Calculated properties

non-crystalline As2Se3, reaction As-As + HCl → As-Cl + H-As of one molecule with one As-As bond, at one 2.53 Å bond picked for a low product, with the attacked As bonded to 2 Se and 1 As, and the leaving As to 1 Se and 2 As at angles of 85° and 95° to the bond; r2SCAN+rVV10 (remark: a learned potential made the glass); zero-point energy correction to the pre-reaction complex energy (relative to the free gas and the empty glass) 0.03 eV; transition-state ΔZPE with respect to the free molecule and the bare glass -0.07 eV; ΔE_ZPE for the reaction (starting from the free gas and the empty glass) 0.05 eV
non-crystalline Hf2Si2O5N2, reaction Si-O + HBr → Si-Br + H-O of one molecule with one Si-O bond, at one 1.6 Å bond picked for a low transition state and for a low product, with the attacked Si bonded to 3 O and 1 N, and the leaving O to 1 Si and 1 Hf at an angle of 137° to the bond; r2SCAN+rVV10 (remark: a learned potential made the glass; other bonds change too); zero-point energy correction to the pre-reaction complex energy (relative to the free gas and the empty glass) 0.06 eV